crystal	space group	case	method	remark	result
Pt₉Ti₂Zn	P4/mmm	neutral titanium vacancy (V(Ti)), supercell of 24 atoms	HSE	-	near-Fermi-level density of states (DOS, window half-width ≈ 0.4 eV) 0.568 states/eV per atom
CaCu₆Sb₄	P3	neutral antimony vacancy (V(Sb)) (7-fold site), supercell of 33 atoms	GGA-PBEsol	-	near-Fermi-level density of states (DOS, window half-width ≈ 0.4 eV) 0.327 states/eV per atom
C₃GeSi₃Sn	Amm2	-	HSE12	-	near-Fermi-level density of states (DOS, window half-width ≈ 0.4 eV) 0.038 states/eV per atom
BaP₂Pd₄Sn	P4/mmm	neutral phosphorus vacancy (V(P)), supercell of 32 atoms	HSE	-	near-Fermi-level density of states (DOS, window half-width ≈ 0.4 eV) 0.427 states/eV per atom
Au₈In₃La₃	P1̄	neutral gold vacancy (V(Au)) (5-fold site), supercell of 28 atoms	HSE	-	near-Fermi-level density of states (DOS, window half-width ≈ 0.4 eV) 0.451 states/eV per atom
BaIr	P63/mmc	Pt substituting for Ir (site 1 of 2), 1 in 16	r²SCAN	-	near-Fermi-level density of states (DOS, window half-width ≈ 0.4 eV) 1.077 states/eV per atom
BSe₂Ta₂	-	selenium-site phosphorus (P(Se)) in a sheet, 1 out of 14	r²SCAN	-	near-Fermi-level density of states (DOS, window half-width ≈ 0.4 eV) 0.314 states/eV per atom
SnTi₃	Pm3̄m	tin-site cadmium (Cd(Sn)), 1 out of 8	r²SCAN	-	near-Fermi-level density of states (DOS, window half-width ≈ 0.4 eV) 1.331 states/eV per atom
Ru₆Ta₅W	Immm	-	optB86b-vdW	-	near-Fermi-level density of states (DOS, window half-width ≈ 0.4 eV) 0.548 states/eV per atom
Cu₆LuO₈	I4/mmm	oxygen-site selenium (Se(O)), 1 out of 16	r²SCAN	-	near-Fermi-level density of states (DOS, window half-width ≈ 0.4 eV) 0.422 states/eV per atom
C₇Hf₄Zr₃	R3̄m	neutral zirconium vacancy (V(Zr)) (site 2 of 2), supercell of 42 atoms	TM	-	near-Fermi-level density of states (DOS, window half-width ≈ 0.4 eV) 0.277 states/eV per atom
NbCoP	P31m	neutral Nb vacancy, 27-atom cell	r²SCAN	-	near-Fermi-level density of states (DOS, window half-width ≈ 0.4 eV) 0.728 states/eV per atom
MnPt₃Si₄Y₂	P4̄m2	manganese-site molybdenum (Mo(Mn)), 1 out of 4	LDA	-	near-Fermi-level density of states (DOS, window half-width ≈ 0.4 eV) 0.483 states/eV per atom; spin polarisation of the electronic states near the Fermi level -10.60 %; total magnetic moment per cell 8.235 μ_B; maximum spin magnetic moment on a single atom 2.830 μ_B
Mg₂ScZn	F4̄3m	neutral magnesium vacancy (V(Mg)) (next to 4 Mg and 4 Sc), supercell of 32 atoms	r²SCAN+D3(BJ)	-	near-Fermi-level density of states (DOS, window half-width ≈ 0.4 eV) 0.428 states/eV per atom
AgAl₃Y₂Zn₄	P4̄m2	-	r²SCAN	doubtful	near-Fermi-level density of states (DOS, window half-width ≈ 0.4 eV) 0.355 states/eV per atom
Al₂HfIr	Cmcm	iridium-site nickel (Ni(Ir)), 1 out of 8	HSEsol	-	near-Fermi-level density of states (DOS, window half-width ≈ 0.4 eV) 0.314 states/eV per atom
AlRu₅Ti₄	P4/mmm	titanium-site hafnium (Hf(Ti)) (14-fold site), x_Hf = 12.5%	r²SCAN	-	near-Fermi-level density of states (DOS, window half-width ≈ 0.4 eV) 0.277 states/eV per atom
C₃Ti₅V₂	R3̄m	carbon-site boron (B(C)) (site 1 of 2), 1 out of 12	GGA-PBEsol	doubtful: the cells may differ in a second way, such as a distortion that only some of them made, so their differences needn't come from the stated change	near-Fermi-level density of states (DOS, window half-width ≈ 0.4 eV) 0.833 states/eV per atom
SnPbSi6C4Ge4	Amm2	-	GFN1-xTB (tight binding)	-	near-Fermi-level density of states (DOS, window half-width ≈ 0.4 eV) 0.219 states/eV per atom; ΔE_mix vs. Fmm2 SnSi₃C₂Ge₂ and Fmm2 PbSi₃C₂Ge₂ 4.806 meV per atom
Cd3Y3Au2Ag	P-62m	-	LDA	-	near-Fermi-level density of states (DOS, window half-width ≈ 0.4 eV) 0.674 states/eV per atom
AuAg8In3	P3m1	neutral In-on-Au antisite, 48-atom cell	HSE12	doubtful	near-Fermi-level density of states (DOS, window half-width ≈ 0.4 eV) 0.197 states/eV per atom
NiAsS	P213	neutral S-on-Ni antisite, 24-atom cell	GGA-PBEsol	-	near-Fermi-level density of states (DOS, window half-width ≈ 0.4 eV) 0.462 states/eV per atom
Pd₃Se₂Tl₂	R3̄m	-	OFR2	-	near-Fermi-level density of states (DOS, window half-width ≈ 0.4 eV) 0.543 states/eV per atom
Au2Cu3	R-3m	-	BEEF-vdW	-	near-Fermi-level density of states (DOS, window half-width ≈ 0.4 eV) 0.282 states/eV per atom